Q: What does LAK on r²SCAN geometries give for an O atom (bonded to 1 In, 1 Ga and 1 Zn at 1.87 to 2.14 Å) in non-crystalline InGaZnO4 formed by cooling at 270 kelvin per picosecond (defect-free, quenched sample 7) (remark: such values missed their lab check; a learned potential made the glass)?
A: The ¹⁷O C_Q is 2.99 MHz.